DFT results

An O_As-Si_Ga pair in ZB gallium arsenide (charge -1, spin 1/2, about Cs symmetry) was studied in r2SCAN on HSE06 geometries (remark: this charge is never the stable one), where its net spin magnetization summed over all As sites equals 0.40 electrons, its net spin magnetization summed over all Ga sites equals 0.57 electrons, its net spin magnetization summed over all O sites equals 0.03 electrons and its net spin magnetization summed over all Si sites equals 0.00 electrons.